Computed values

1. Ca2MgBi2 [#36]: r²SCAN+rVV10 and r²SCAN (remark: signs depend on the cell's orientation) piezoelectric matrix element d15 (strain-charge form) -0.5 pC/N, piezoelectric matrix element d24 (strain-charge form) -8.6 pC/N, piezoelectric matrix element d31 (strain-charge form) -4.6 pC/N, piezoelectric matrix element d32 (strain-charge form) -23.8 pC/N, piezoelectric matrix element d33 (strain-charge form) 52.3 pC/N
2. Zn4B6O12Te [#217]: r²SCAN (remark: signs depend on the cell's orientation) piezoelectric matrix element d14 (strain-charge form) -0.4 pC/N
3. AgCuCdSiS4 [#82]: r²SCAN (remark: signs depend on the cell's orientation) piezoelectric matrix element d14 (strain-charge form) 10.6 pC/N, piezoelectric matrix element d15 (strain-charge form) -1.6 pC/N, piezoelectric matrix element d31 (strain-charge form) -0.2 pC/N, piezoelectric matrix element d36 (strain-charge form) 7.4 pC/N
4. GaPOSe3 [#1]: r²SCAN (remark: signs depend on the cell's orientation) piezoelectric matrix element d21 (strain-charge form) -1.8 pC/N, piezoelectric matrix element d22 (strain-charge form) -0.4 pC/N, piezoelectric matrix element d23 (strain-charge form) 1.9 pC/N, piezoelectric matrix element d24 (strain-charge form) -1.6 pC/N, piezoelectric matrix element d25 (strain-charge form) -0.5 pC/N, piezoelectric matrix element d26 (strain-charge form) 1.5 pC/N
5. S4I2O15 [#1]: r²SCAN+rVV10 and r²SCAN (remark: signs depend on the cell's orientation) piezoelectric matrix element d11 (strain-charge form) -1.5 pC/N, piezoelectric matrix element d12 (strain-charge form) -0.6 pC/N, piezoelectric matrix element d13 (strain-charge form) -0.1 pC/N, piezoelectric matrix element d14 (strain-charge form) -4.4 pC/N, piezoelectric matrix element d15 (strain-charge form) 2.0 pC/N, piezoelectric matrix element d16 (strain-charge form) 5.8 pC/N
6. Fe5Si3O12 [Cc]: r²SCAN+U and HSE06 (remark: signs depend on the cell's orientation) piezoelectric matrix element d31 (strain-charge form) -0.2 pC/N, piezoelectric matrix element d32 (strain-charge form) 0.6 pC/N, piezoelectric matrix element d33 (strain-charge form) -0.3 pC/N, piezoelectric matrix element d35 (strain-charge form) 0.8 pC/N
7. ordered Mg0.5Cd0.5Te [#160]: r²SCAN+rVV10 and r²SCAN (remark: signs depend on the cell's orientation) piezoelectric matrix element d15 (strain-charge form) 2.3 pC/N, piezoelectric matrix element d22 (strain-charge form) 2.9 pC/N, piezoelectric matrix element d31 (strain-charge form) 2.0 pC/N, piezoelectric matrix element d33 (strain-charge form) -4.2 pC/N
8. CaAs2S4 [P1]: r²SCAN+rVV10 and r²SCAN (remark: signs depend on the cell's orientation) piezoelectric matrix element d21 (strain-charge form) -1.9 pC/N, piezoelectric matrix element d22 (strain-charge form) 3.4 pC/N, piezoelectric matrix element d23 (strain-charge form) 0.8 pC/N, piezoelectric matrix element d24 (strain-charge form) 7.6 pC/N, piezoelectric matrix element d25 (strain-charge form) -0.4 pC/N, piezoelectric matrix element d26 (strain-charge form) 0.0 pC/N